First-principles data

| Formula | Space group | System | Functional | Remark | Result |
|---|---|---|---|---|---|
| LiBO2 | I-42d | interstitial B | HSE06 | further charges may be stable | (−2/−3) defect level above the top of the valence band 7.98 eV; (−2/−3) defect level below the bottom of the conduction band 1.24 eV |
| tetragonal scheelite BiVO4 | #88 | v_Bi defect | r²SCAN with HSE06 band edges | - | (+1/−3) defect level above the top of the valence band 0.88 eV; (+1/−3) defect level below the bottom of the conduction band 2.41 eV |